Computed values

We ran DFT-r2SCAN on Cs$_{3}$Sn$_{2}$(SO$_{4}$)$_{2}$Cl$_{3}$ (C2/m) and found that its sulfur 3p occupation number per atom is 1.2, its centre of gravity of the occupied S 3p states with respect to the top of the valence band is -7.14 eV, its chlorine 3p occupation number per atom is 5.6, its centre of gravity of the occupied Cl 3p states with respect to the top of the valence band is -2.14 eV, its oxygen 2p occupation number per atom is 4.9 and its centre of gravity of the occupied O 2p states with respect to the top of the valence band is -3.94 eV.
When Li8La7Ge10 (Cmmm) is calculated with DFT-r2SCAN, the germanium 4p occupation number per atom is 3.2 and the E$_{F}$-referenced center of mass of the occupied Ge 4p partial DOS is -1.73 eV.
When SrNiGe$_{2}$Si (I4mm) is calculated with DFT-r2SCAN, the nickel 3d occupation number per atom is 8.9, the E$_{F}$-referenced center of mass of the occupied Ni 3d partial DOS is -2.20 eV, the germanium 4s occupation number per atom is 1.6, the E$_{F}$-referenced center of mass of the occupied Ge 4s partial DOS is -8.38 eV, the germanium 4p occupation number per atom is 2.9 and the E$_{F}$-referenced center of mass of the occupied Ge 4p partial DOS is -3.43 eV.
When Ca$_{2}$Ir$_{4}$GaSi$_{3}$ (P$\bar{4}$m2) is calculated with DFT-r2SCAN, the silicon 3p occupation number per atom is 2.9 and the E$_{F}$-referenced center of mass of the occupied Si 3p partial DOS is -4.35 eV.
We ran r2SCAN+rVV10 on PdRh$_{2}$Te$_{6}$ (P$\bar{3}$1m) and found that its tellurium 5p occupation number per atom is 4.1 and its E$_{F}$-referenced center of mass of the occupied Te 5p partial DOS is -3.28 eV.
We ran DFT-r2SCAN on CaNi$_{2}$RuGa$_{4}$ (R$\bar{3}$m) and found that its gallium 4p occupation number per atom is 2.3 and its E$_{F}$-referenced center of mass of the occupied Ga 4p partial DOS is -3.47 eV.
When ZrTa$_{6}$Sn$_{6}$ (P6/mmm) is calculated with DFT-r2SCAN, the tin 5p occupation number per atom is 2.8 and the E$_{F}$-referenced center of mass of the occupied Sn 5p partial DOS is -3.48 eV.
We ran DFT-r2SCAN on Yb$_{2}$CdGe$_{2}$ (P4/mbm) and found that its ytterbium 5d occupation number per atom is 2.0, its E$_{F}$-referenced center of mass of the occupied Yb 5d partial DOS is -3.13 eV, its ytterbium 4f occupation number per atom is 13.7, its E$_{F}$-referenced center of mass of the occupied Yb 4f partial DOS is -0.33 eV, its cadmium 4d occupation number per atom is 9.9 and its E$_{F}$-referenced center of mass of the occupied Cd 4d partial DOS is -9.05 eV.
When TaO2 (I41/a) is calculated with DFT-r2SCAN, the tantalum 5d occupation number per atom is 2.7, the centre of gravity of the occupied Ta 5d states with respect to the top of the valence band is -4.87 eV, the oxygen 2p occupation number per atom is 4.9 and the centre of gravity of the occupied O 2p states with respect to the top of the valence band is -5.71 eV.
We ran r2SCAN+U on ZnFe$_{2}$F$_{6}$ (P4$_{2}$/mnm) and found that its zinc 3d occupation number per atom is 10, its centre of gravity of the occupied Zn 3d states with respect to the top of the valence band is -5.42 eV, its iron 3d occupation number per atom is 6.1, its centre of gravity of the occupied Fe 3d states with respect to the top of the valence band is -3.26 eV, its fluorine 2p occupation number per atom is 5.8 and its centre of gravity of the occupied F 2p states with respect to the top of the valence band is -5.41 eV.
We ran r2SCAN+U on Ca$_{2}$MnGeO$_{6}$ (P2$_{1}$/c) and found that its manganese 3d occupation number per atom is 4.8, its centre of gravity of the occupied Mn 3d states with respect to the top of the valence band is -3.77 eV, its germanium 4s occupation number per atom is 0.5, its centre of gravity of the occupied Ge 4s states with respect to the top of the valence band is -7.71 eV, its germanium 4p occupation number per atom is 0.9 and its centre of gravity of the occupied Ge 4p states with respect to the top of the valence band is -4.74 eV.
We ran DFT-r2SCAN on CeRuSiH (P4/nmm) and found that its cerium 5d occupation number per atom is 2.0, its E$_{F}$-referenced center of mass of the occupied Ce 5d partial DOS is -2.98 eV, its cerium 4f occupation number per atom is 1.1, its E$_{F}$-referenced center of mass of the occupied Ce 4f partial DOS is -0.45 eV, its ruthenium 4d occupation number per atom is 7.5 and its E$_{F}$-referenced center of mass of the occupied Ru 4d partial DOS is -2.50 eV.
We ran DFT-r2SCAN on Sc$_{3}$TiAs$_{4}$ (Cmmm) and found that its scandium 3d occupation number per atom is 1.8, its titanium 3d occupation number per atom is 2.8, its E$_{F}$-referenced center of mass of the occupied Ti 3d partial DOS is -2.68 eV, its arsenic 4s occupation number per atom is 1.6, its E$_{F}$-referenced center of mass of the occupied As 4s partial DOS is -11.27 eV and its arsenic 4p occupation number per atom is 4.0.
We ran DFT-r2SCAN on Dy$_{4}$PdGa$_{12}$ (Im$\bar{3}$m) and found that its dysprosium 5d occupation number per atom is 2.4, its E$_{F}$-referenced center of mass of the occupied Dy 5d partial DOS is -2.81 eV, its palladium 4d occupation number per atom is 9.2, its E$_{F}$-referenced center of mass of the occupied Pd 4d partial DOS is -3.97 eV, its gallium 4s occupation number per atom is 1.1 and its E$_{F}$-referenced center of mass of the occupied Ga 4s partial DOS is -6.45 eV.
When BaRh$_{3}$ (R$\bar{3}$m) is calculated with DFT-r2SCAN, the barium 5p occupation number per atom is 5.9, the E$_{F}$-referenced center of mass of the occupied Ba 5p partial DOS is -12.65 eV, the rhodium 4d occupation number per atom is 8.4 and the E$_{F}$-referenced center of mass of the occupied Rh 4d partial DOS is -2.10 eV.
When YSc$_{3}$Zr$_{2}$N$_{6}$ (C2/m) is calculated with DFT-r2SCAN, the yttrium 4d occupation number per atom is 1.6, the E$_{F}$-referenced center of mass of the occupied Y 4d partial DOS is -4.04 eV, the scandium 3d occupation number per atom is 1.5, the E$_{F}$-referenced center of mass of the occupied Sc 3d partial DOS is -3.83 eV, the zirconium 4d occupation number per atom is 2.3 and the E$_{F}$-referenced center of mass of the occupied Zr 4d partial DOS is -4.33 eV.
We ran DFT-r2SCAN on Ca$_{2}$Rh$_{3}$PtSb$_{4}$ (P$\bar{4}$m2) and found that its rhodium 4d occupation number per atom is 8.6, its E$_{F}$-referenced center of mass of the occupied Rh 4d partial DOS is -2.65 eV, its platinum 5d occupation number per atom is 9.2, its E$_{F}$-referenced center of mass of the occupied Pt 5d partial DOS is -3.68 eV, its antimony 5s occupation number per atom is 1.6 and its E$_{F}$-referenced center of mass of the occupied Sb 5s partial DOS is -10.24 eV.
We ran DFT-r2SCAN on ZrTiAg4 (P4/mmm) and found that its zirconium 4d occupation number per atom is 3.2, its E$_{F}$-referenced center of mass of the occupied Zr 4d partial DOS is -2.18 eV, its titanium 3d occupation number per atom is 2.9, its E$_{F}$-referenced center of mass of the occupied Ti 3d partial DOS is -1.61 eV, its silver 4d occupation number per atom is 9.7 and its E$_{F}$-referenced center of mass of the occupied Ag 4d partial DOS is -5.49 eV.
When Mn$_{5}$Ge$_{3}$Br$_{16}$ (Cm) is calculated with r2SCAN+U+rVV10, the manganese 3d occupation number per atom is 5.2, the centre of gravity of the occupied Mn 3d states with respect to the top of the valence band is -3.69 eV, the germanium 4s occupation number per atom is 2.0, the centre of gravity of the occupied Ge 4s states with respect to the top of the valence band is -6.13 eV, the germanium 4p occupation number per atom is 1.6 and the bromine 4p occupation number per atom is 5.5.
When Tl$_{3}$SrGa$_{3}$I$_{8}$ (R$\bar{3}$m) is calculated with r2SCAN+rVV10, the iodine 5p occupation number per atom is 5.3 and the centre of gravity of the occupied I 5p states with respect to the top of the valence band is -2.33 eV.
When Y$_{8}$P$_{3}$OSe$_{4}$ (R$\bar{3}$m) is calculated with DFT-r2SCAN, the yttrium 4d occupation number per atom is 1.9, the E$_{F}$-referenced center of mass of the occupied Y 4d partial DOS is -3.45 eV, the phosphorus 3p occupation number per atom is 3.9, the E$_{F}$-referenced center of mass of the occupied P 3p partial DOS is -3.56 eV, the oxygen 2p occupation number per atom is 5.0 and the E$_{F}$-referenced center of mass of the occupied O 2p partial DOS is -5.47 eV.
When ordered Ba$_{0.8125}$Sr$_{0.1875}$ (Amm2) is calculated with DFT-r2SCAN, the barium 5p occupation number per atom is 6.0 and the E$_{F}$-referenced center of mass of the occupied Ba 5p partial DOS is -14.71 eV.
When Rb$_{6}$Br$_{5}$F (C2/m) is calculated with r2SCAN+rVV10, the rubidium 4p occupation number per atom is 6.0, the centre of gravity of the occupied Rb 4p states with respect to the top of the valence band is -8.82 eV, the bromine 4p occupation number per atom is 5.8, the centre of gravity of the occupied Br 4p states with respect to the top of the valence band is -0.47 eV, the fluorine 2p occupation number per atom is 5.8 and the centre of gravity of the occupied F 2p states with respect to the top of the valence band is -1.22 eV.
When Ti$_{2}$VNi$_{9}$ (P4/mmm) is calculated with DFT-r2SCAN, the titanium 3d occupation number per atom is 3.0, the E$_{F}$-referenced center of mass of the occupied Ti 3d partial DOS is -3.27 eV, the vanadium 3d occupation number per atom is 3.9, the E$_{F}$-referenced center of mass of the occupied V 3d partial DOS is -2.71 eV, the nickel 3d occupation number per atom is 8.8 and the E$_{F}$-referenced center of mass of the occupied Ni 3d partial DOS is -2.58 eV.
We ran DFT-r2SCAN on HfNb2In (Imm2) and found that its hafnium 5d occupation number per atom is 2.9, its E$_{F}$-referenced center of mass of the occupied Hf 5d partial DOS is -1.65 eV, its niobium 4d occupation number per atom is 4.3, its E$_{F}$-referenced center of mass of the occupied Nb 4d partial DOS is -1.52 eV, its indium 5s occupation number per atom is 1.0 and its E$_{F}$-referenced center of mass of the occupied In 5s partial DOS is -6.36 eV.
We ran r2SCAN+rVV10 on FrRb$_{2}$Ag$_{3}$P$_{2}$ (R$\bar{3}$m) and found that its rubidium 4p occupation number per atom is 6.0, its centre of gravity of the occupied Rb 4p states with respect to the top of the valence band is -11.64 eV, its silver 4d occupation number per atom is 9.8, its centre of gravity of the occupied Ag 4d states with respect to the top of the valence band is -3.97 eV, its phosphorus 3p occupation number per atom is 4.4 and its centre of gravity of the occupied P 3p states with respect to the top of the valence band is -1.35 eV.
When LaCrOS$_{2}$ (Pnma) is calculated with DFT-r2SCAN, the oxygen 2p occupation number per atom is 4.7, the centre of gravity of the occupied O 2p states with respect to the top of the valence band is -3.71 eV, the sulfur 3p occupation number per atom is 4.7 and the centre of gravity of the occupied S 3p states with respect to the top of the valence band is -2.65 eV.
When Nb$_{8}$Ga (Fmmm) is calculated with DFT-r2SCAN, the niobium 4d occupation number per atom is 4.2, the E$_{F}$-referenced center of mass of the occupied Nb 4d partial DOS is -1.75 eV, the gallium 4s occupation number per atom is 1.1, the E$_{F}$-referenced center of mass of the occupied Ga 4s partial DOS is -6.99 eV, the gallium 4p occupation number per atom is 2.3 and the E$_{F}$-referenced center of mass of the occupied Ga 4p partial DOS is -2.74 eV.
We ran DFT-r2SCAN on Ag$_{2}$Au$_{3}$Ge (Cmmm) and found that its germanium 4p occupation number per atom is 2.8 and its E$_{F}$-referenced center of mass of the occupied Ge 4p partial DOS is -4.37 eV.
When La$_{2}$PdAg (P2$_{1}$/m) is calculated with DFT-r2SCAN, the silver 4d occupation number per atom is 9.7 and the E$_{F}$-referenced center of mass of the occupied Ag 4d partial DOS is -5.41 eV.
When YNbAl$_{4}$ (F$\bar{4}$3m) is calculated with DFT-r2SCAN, the yttrium 4d occupation number per atom is 2.3, the E$_{F}$-referenced center of mass of the occupied Y 4d partial DOS is -2.24 eV, the niobium 4d occupation number per atom is 4.4, the E$_{F}$-referenced center of mass of the occupied Nb 4d partial DOS is -1.49 eV, the aluminum 3p occupation number per atom is 2.2 and the E$_{F}$-referenced center of mass of the occupied Al 3p partial DOS is -3.70 eV.
We ran DFT-r2SCAN on YbFe$_{6}$Ge$_{6}$ (P6/mmm) and found that its germanium 4s occupation number per atom is 1.4, its E$_{F}$-referenced center of mass of the occupied Ge 4s partial DOS is -9.22 eV, its germanium 4p occupation number per atom is 2.9 and its E$_{F}$-referenced center of mass of the occupied Ge 4p partial DOS is -3.94 eV.